1. TaNb₂VO₈ [No. 2]: r²SCAN (remark: doubtful: it includes the strain energy of another functional's geometry) formation enthalpy -2.79 eV per atom
2. MgHfN₂ (110) [No. 122], slab thickness = 8.6 Å: optB88-vdW (remark: doubtful: it includes the strain energy of another functional's geometry) specific surface energy 2.04 J/m2